First-principles data

formula & case & theory & remark & result \\
\hline
Al(CH$_{3}$CH(CH$_{2}$)CH$_{3}$)2Cl/IrAl(110) (Al/Ir termination) & - & optB88-vdW//rev-vdW-DF2 & the same calculation in rev-vdW-DF2 missed its lab check; an adsorbate has partly split & surface binding energy of the adsorbate, E$_{b}$ (negative if bound) -2.26 eV; E$_{f}$ (vs. Al(s), CH$_{4}$(g), HCl(g), H$_{2}$(g)) 1.51 eV \\
clean AlN(10$\bar{1}$0) & etch step *NH2 + *NH → *N + NH3(g) (NH3 forming from NH2 and a neighbouring NH; once the site has reacted with 3 HCl), 0.93 nm² slab cell & transition-state theory on r2SCAN+rVV10 & not checked against measurements; the initial surface may have a lower form; the products lie above the transition state & log10 of the rate constant for crossing the barrier (in s⁻¹) at 25 °C -37.7; log10 of the rate constant for crossing the barrier (in s⁻¹) at 250 °C -15.6; log10 of the rate constant for crossing the barrier (in s⁻¹) at 600 °C -3.8 \\